Task: estimate the HSE06+D3(BJ) result for a V_In[0] center (site 1 of 3) in ordered In0.375Ga0.625Se0.75S0.25 [P3m1, #156] (48-atom simulation cell) (remark: doubtful: the k-mesh, or the interpolation on it, may be too coarse).
Answer: calculated widest gap in the density of states around EF 1.110 eV

Q: What does M06-SX give for a V_Ti[0] center in SrTiF5 [C2/c, #15] (28-atom simulation cell)?
A: The calculated widest gap in the density of states around EF is 5.030 eV, the calculated occupied-unoccupied gap is 5.030 eV, the total magnetic moment per cell is 0.000 Bohr magnetons and the largest single-site spin moment (m_max) is 0.000 Bohr magnetons.

Q: What does vdW-DF-C09 give for LaSi2TaO8 [I-4, #82]?
A: The calculated widest gap in the density of states around EF is 3.030 eV and the calculated occupied-unoccupied gap is 3.030 eV.

Q: What does HSE06 give for ordered Sn0.2Ge0.8S0.8Te0.2 [Cm, #8] (remark: doubtful: this method may have relaxed the cell to another structure than the given one)?
A: The calculated widest gap in the density of states around EF is 0.304 eV and the calculated occupied-unoccupied gap is 0.304 eV.

Q: What does PBEsol give for ordered MgSn0.5Si0.5P2 [I-4, #82]?
A: The calculated widest gap in the density of states around EF is 1.573 eV and the calculated occupied-unoccupied gap is 1.573 eV.

Q: What does HSE06 give for Cs2LiBiCl6 [Fm-3m, #225]?
A: The calculated widest gap in the density of states around EF is 4.627 eV and the calculated occupied-unoccupied gap is 4.627 eV.

Task: estimate the HSE06 result for a Cd_Ga center (site 1 of 2) in Sr3GaSb3 [P21/c, #14] (substitution level 1/8).
Answer: calculated widest gap in the density of states around EF 0.765 eV and calculated occupied-unoccupied gap 0.000 eV

Q: What does HLE17 give for a neutral Y vacancy (site 1 of 2) in NaY2AgSe4 [P2/m] (32-atom cell) (remark: doubtful: the moment doesn't fit the electron count, so bands are partly filled on this k-mesh)?
A: The calculated widest gap in the density of states around EF is 1.799 eV and the calculated occupied-unoccupied gap is 0.000 eV.